First-principles data

Ru(0001), with a full layer of H in fcc hollows versus amorphous SiO2 with 4.1 OH per nm², initial uptake of HfCl4 with no inhibitor, precursor supplied at 10 Pa by transition-state theory on r²SCAN+rVV10 (no better than guessing on published processes) (remark: this method missed its lab check on sticking probabilities; first steps on ideal surfaces, not a film's selectivity; one patch of a glass that a learned potential made; the limits are for a further step that takes 1 s or no time; the slab has a lower form; this approach missed its lab check on selectivity) -> lower limit of log10 of the uptake rate on H-covered Ru over that on SiO2 (150 °C) -15.2, lower limit of log10 of the uptake rate on H-covered Ru over that on SiO2 (250 °C) -15.6, lower limit of log10 of the uptake rate on H-covered Ru over that on SiO2 (350 °C) -15.7, upper limit of log10 of the uptake rate on H-covered Ru over that on SiO2 (150 °C) -11.0, upper limit of log10 of the uptake rate on H-covered Ru over that on SiO2 (250 °C) -9.7, upper limit of log10 of the uptake rate on H-covered Ru over that on SiO2 (350 °C) -8.8